Calculated properties

Mg2CdZnSeS3 [Cm]; DFT (r2SCAN); maximum zone-centre phonon frequency ω<sub>max</sub> of the modelled cell 354.4 1/cm; mixing enthalpy with respect to Cm Mg<sub>2</sub>CdZnSe<sub>4</sub> and Cm Mg<sub>2</sub>CdZnS<sub>4</sub> 4.504 meV atom⁻¹
Li<sub>2</sub>MgCdSb<sub>2</sub> [P-4m2, #115]; DFT (PBEsol); maximum zone-centre phonon frequency ω<sub>max</sub> of the modelled cell 320.7 1/cm
CsRbI2 [P-6m2]; DFT (r2SCAN); maximum zone-centre phonon frequency ω<sub>max</sub> of the modelled cell 78.16 1/cm
ordered ZnS<sub>0.5</sub>Se<sub>0.5</sub> [Cm, #8]; DFT (PBEsol); maximum zone-centre phonon frequency ω<sub>max</sub> of the modelled cell 307.6 1/cm
Sr<sub>2</sub>MnCdO<sub>2</sub>Se<sub>2</sub> [Cm, #8], on the lattice of Sr2MnZnO2Se2; DFT (r2SCAN); maximum zone-centre phonon frequency ω<sub>max</sub> of the modelled cell 618.2 1/cm; largest single-site spin moment (m<sub>max</sub>) 3.842 μ_B
CdIn<sub>2</sub>SiP<sub>4</sub> [I-42m, #121]; hybrid DFT (HSE06); maximum zone-centre phonon frequency ω<sub>max</sub> of the modelled cell 464.7 1/cm
Mg<sub>3</sub>Zn<sub>3</sub>GeO<sub>8</sub> [C2/m, #12]; DFT (r2SCAN); maximum zone-centre phonon frequency ω<sub>max</sub> of the modelled cell 619.1 1/cm; mixing enthalpy with respect to Fm-3m Mg<sub>6</sub>GeO<sub>8</sub> and Fm-3m Zn<sub>6</sub>GeO<sub>8</sub> -2.240 meV atom⁻¹
Ca<sub>2</sub>TeBr<sub>2</sub> [C2/m, #12]; optB88-vdW; maximum zone-centre phonon frequency ω<sub>max</sub> of the modelled cell 236.4 1/cm
Nb<sub>8</sub>Ni<sub>3</sub>Ru [C2/m, #12]; DFT (r2SCAN) (remark: doubtful: the cells may differ in a second way, such as a distortion that only some of them made, so their differences needn't come from the stated change); maximum zone-centre phonon frequency ω<sub>max</sub> of the modelled cell 259.0 1/cm
NiO [R-3m, #166], -3% uniaxial strain along [1-100]; PET-OMat-S (machine-learned potential); maximum zone-centre phonon frequency ω<sub>max</sub> of the modelled cell 534.4 1/cm; elastic strain energy 6.214 meV atom⁻¹; uniaxial stress (tension positive) -7.071 GPa
PbGe<sub>2</sub>STe<sub>2</sub> [Cm, #8]; MACE-MPA-0 (machine-learned potential); maximum zone-centre phonon frequency ω<sub>max</sub> of the modelled cell 213.2 1/cm
HfZrGe2O8 [I-4m2]; DFT (r2SCAN); maximum zone-centre phonon frequency ω<sub>max</sub> of the modelled cell 915.0 1/cm; mixing enthalpy with respect to I41/amd ZrGeO<sub>4</sub> and I41/amd HfGeO<sub>4</sub> 0.221 meV atom⁻¹
Si2GeC [Cm]; PET-OMat-S (machine-learned potential); maximum zone-centre phonon frequency ω<sub>max</sub> of the modelled cell 767.8 1/cm
ordered Mo<sub>0.25</sub>W<sub>0.75</sub>O<sub>3</sub> [P4, #75]; DFT (r2SCAN); maximum zone-centre phonon frequency ω<sub>max</sub> of the modelled cell 1069 1/cm
K<sub>2</sub>PbSe<sub>2</sub>O<sub>8</sub> [R-3m, #166]; DFT (PBEsol); maximum zone-centre phonon frequency ω<sub>max</sub> of the modelled cell 875.8 1/cm
KRbSr<sub>2</sub>Bi<sub>2</sub> [P4mm, #99]; DFT (PBEsol); maximum zone-centre phonon frequency ω<sub>max</sub> of the modelled cell 144.2 1/cm; mixing enthalpy with respect to P4/nmm RbSrBi and P4/nmm KSrBi 0.935 meV atom⁻¹